Computed values

According to r2SCAN+rVV10, PaCCl (C2/m) has an energy per unit area required to peel a layer from the bulk of 16.2 meV/Å^2, an E_exf of 35 meV/atom, a work function of the layer of 4.06 eV, a layer height h from lowest to highest nucleus of 6.37 Å and a strain ε of the layer when freed from the bulk of 0.0 %.

According to r2SCAN+rVV10, Pu2CeI6 (C2/m) has an energy per unit area required to peel a layer from the bulk of 12.8 meV/Å^2, an E_exf of 68 meV/atom, an exfoliation energy E_exf referenced to a more stable stacking sequence of 13.3 meV/Å^2 and a monolayer density of states at the Fermi level of 0.76 per eV per atom.

According to r2SCAN+rVV10, Ge4P3 (R-3m) has an energy per unit area required to peel a layer from the bulk of 79.2 meV/Å^2, an E_exf of 132 meV/atom, a monolayer density of states at the Fermi level of 0.31 per eV per atom, a work function of the layer of 5.13 eV and a layer height h from lowest to highest nucleus of 8.97 Å.

According to r2SCAN+rVV10, gallium(II) sulfide (P6_3/mmc) has an energy per unit area required to peel a layer from the bulk of 14.9 meV/Å^2, an E_exf of 41 meV/atom, an exfoliation energy E_exf referenced to a more stable stacking sequence of 15.2 meV/Å^2 and a monolayer ionization potential of 6.49 eV.